Computed values

| Crystal | Symmetry | System | Theory | Remark | Result |
|---|---|---|---|---|---|
| O vacancy near the interface of a HfO2 and SiO2 bilayer on Si(001), HfO2 outermost | - | within the amorphous HfO2 layer, at a distance of 1.1 Å from its first boundary with SiO2 (interface 2), site with 3 nearest-neighbor Hf | DFT-HSE06 | one site in one model; a metastable level; this method missed its lab check | +1/0 trap level above the silicon valence band edge 0.93 eV; distance of the (+1/0) trap level below E_C of Si 0.20 eV; Fermi level above the amorphous SiO2 VBM at which charge states +1 and 0 have equal formation energy 4.43 eV; (+1/0) charge transition level below the CBM of amorphous SiO2 3.04 eV; Fermi level above the amorphous HfO2 VBM at which charge states +1 and 0 have equal formation energy 4.12 eV; (+1/0) charge transition level below the CBM of amorphous HfO2 1.43 eV |
| TiC | Fm-3m | cleavage on the (311) plane, cut between atomic planes 0.65 Å apart, with C outermost on one side and Ti on the other | DFT-r2SCAN | r2SCAN probably overstates the clean faces' magnetism | rigid decohesion energy at an opening of 1.4 Å 5.838 J/m^2; rigid decohesion energy at an opening of 1.9 Å 7.154 J/m^2; rigid decohesion energy at an opening of 2.6 Å 8.091 J/m^2; rigid decohesion energy at an opening of 3.6 Å 8.588 J/m^2; unrelaxed cleavage energy at full separation 8.867 J/m^2 |
| SiCl3F* -> SiCl2F* + Cl* on PtSi(011) with Si termination, in the b < a < c setting | - | - | optB88-vdW//rev-vdW-DF2 | the same calculation in rev-vdW-DF2 missed its lab check | activation energy from the adsorbed reactant 0.44 eV; energy of the activated complex relative to the reactant in the gas phase -0.05 eV |
| a-InGaZnO (In:Ga:Zn = 1:3:2) | - | In atom (bonded to 5 O; 3.96 Å from the defect) at an O vacancy holding one H (charge -1; as H on metal; the missing O was bonded to 2 In, 1 Ga and 1 Zn; nearest metals Ga at 1.8 Å, In at 1.9 Å, Zn at 2.6 Å, In at 3.0 Å and Ga at 3.6 Å) | DFT-r2SCAN | not checked against measurements; a learned potential made the glass; it may ionize in a larger cell; metals trap two of the electrons, and in HSE06 such forms are almost never as stable as charge +1; without the cell's charged background, about 0.2 eV higher per unit of positive charge; with the core hole its sign may differ | initial-state contribution to the In 1s binding energy shift from the average over In atoms in the defect-free film 0.26 eV; change in the atom's initial-state In 1s binding energy on introducing the defect 0.30 eV |